{"compound": "KInP2S7", "space_group": "C2", "method": "HSE06", "calculated direct band gap [eV]": 3.204}
{"compound": "BaCa3S4", "space_group": "Cmmm", "method": "DD-RSH-CAM", "calculated direct band gap [eV]": 3.834}
{"compound": "YLu2TaO7", "space_group": "Cmcm", "system": "+0.75% (001) biaxial strain", "method": "HSE06", "calculated direct band gap [eV]": 5.028, "E_strained − E_unstrained [meV per atom]": 1.316, "mean in-plane normal stress in the tension-positive convention [GPa]": 2.263}
{"compound": "CaAg2S2", "space_group": "P-3m1", "system": "at a pressure of 20 GPa", "method": "HSE06", "calculated direct band gap [eV]": 2.217, "hole conductivity effective mass (directional harmonic mean) [m_0]": 0.455, "optical transition energy (median) [eV]": 6.961}
{"compound": "Ca2ZrTiO6", "space_group": "P4/mmm", "method": "HSE06", "calculated direct band gap [eV]": 3.630}
{"compound": "SiC", "space_group": "P3m1", "system": "+2% strain along the [1-100] axis, no transverse cell relaxation", "method": "r2SCAN", "calculated direct band gap [eV]": 3.209, "experimental value": "unstrained SiC (3C, F-43m): smallest direct gap 6.0 eV (298 K)"}
{"compound": "C2H6Cd", "space_group": "P21/c", "system": "under +6.75% shear between [010] and [100]", "method": "sX-LDA", "calculated direct band gap [eV]": 4.332}
{"compound": "K2SnAs2", "space_group": "Ibam", "system": "+1.6% uniaxial strain along [010], other dimensions held", "method": "PBEsol", "calculated direct band gap [eV]": 1.055}